At the transition-state theory on RPBE//r2SCAN+rVV10 level, the reaction CH3* + H* → CH4(g) (recombinative desorption) at the two atoms of the upper terrace's last dimer (Ge-CH3 and Ge-H) on otherwise clean Si(001)-2×1 with rebonded SB steps (4.73 nm² cell) (remark: r2SCAN+rVV10 missed its lab check on barriers; a higher saddle may lie on the way; other bonds change too; the steps were kept buckled, though a level form with spins is lower in some methods; the surface rearranged as it relaxed) shows a log10 of the rate constant of crossing the barrier in s⁻¹ (400 °C) of -1.0, a log10 of the rate constant of crossing the barrier in s⁻¹ (600 °C) of 2.4, a log10 of the rate constant of crossing the barrier in s⁻¹ (800 °C) of 4.5 and a log10 of the rate constant of crossing the barrier in s⁻¹ (1000 °C) of 5.9.
At the transition-state theory on HSE06-D3(BJ)//r2SCAN+rVV10 level, the reaction SiHCl3(g) → SiHCl2* + Cl* (dissociative adsorption) at the two atoms of the upper terrace's last dimer (bare Si and bare Si) on otherwise H-saturated Si(001)(2×1) containing rebonded SB steps (in-plane supercell area 4.73 nm²) (remark: r2SCAN+rVV10 missed its lab check on barriers; a bare dimer is flat rather than buckled in some state) shows a log10 of the rate constant of crossing the barrier in s⁻¹ (from the adsorbed state, 800 °C) of 10.5 and a log10 of the rate constant of crossing the barrier in s⁻¹ (from the adsorbed state, 1000 °C) of 10.6.
At the transition-state theory on r2SCAN+rVV10 level, the etch step (*O)2SiF2 + HF(g) + HF(g) → (*O)SiF3 + *OH + HF(g) (HF breaking the Si-O back bond, with a second HF as the proton's relay; once the site has reacted with 1 HF) on amorphous SiO2 with 1.4 free OH per nm² (at the Si that starts bonded to F at 1.58, F at 1.58, O at 1.59 and O at 1.60 Å, whose 1.60 Å bond breaks, 1.45 nm² cell) (remark: this method missed its lab check on barriers; a lower adsorbed state, with the proton already passed, may exist; one patch of a glass that a learned potential made; one site of one small amorphous model; the surface is metastable, as it has a lower form) shows a log10 of the rate constant of crossing the barrier in s⁻¹ (from the adsorbed state, 25 °C) of 3.4, a log10 of the rate constant of crossing the barrier in s⁻¹ (from the adsorbed state, 250 °C) of 6.9 and a log10 of the rate constant of crossing the barrier in s⁻¹ (from the adsorbed state, 600 °C) of 8.7.